Computed values

Calculations on fluorine interstitial close to the amorphous Al2O3/amorphous InGaZnO4 interface (host a-Al2O3, depth from interface 1: 0.2 Å, bonded neighbors: 2 Al at q = +1, 3 Al at q = -1) with TASK (remark: one site in one model; one charge is only metastable; the glass itself may hold the carrier; includes a wider rearrangement of the stack; the same calculation in HSE06 missed its lab check) yield a transition level above valence band of amorphous InGaZnO4 (0/-1) of -0.14 eV.
With HISS, we obtain for Ga on Si's site near the interface of amorphous SiO2 on amorphous InGaZnO4 (1.3 Å into the amorphous SiO2 from interface 1, at a site bonded to 4 O) (remark: one site in one model; a metastable level in HSE06; involves a charge at which the stack's own anions bond to each other; the same calculation in HSE06 missed its lab check) a transition level above valence band of amorphous InGaZnO4 (+1/0) of 1.57 eV.
With r2SCAN, we obtain for near-interface C_O plus H in an a-HfO2/a-InGaZnO4 stack (a-InGaZnO4 side of interface 1, d = 3.1 Å) (remark: one site in one model; one charge is only metastable; the glass itself may hold the carrier; its depth differs with its charge; the same calculation in HSE06 missed its lab check) a transition level above valence band of amorphous InGaZnO4 (+1/0) of 2.48 eV.